Simulation summary

TASK gives an O vacancy with added OH near the interface of SiO2 on Si0.75Ge0.25(001) strained to Si (0.3 Å into the Si0.75Ge0.25 from interface 1) (remark: one site in one model; a lower structure may be missing; the same calculation in HSE06 missed its lab check) a +1/-1 trap level above the Si0.75Ge0.25 valence band edge of 0.79 eV.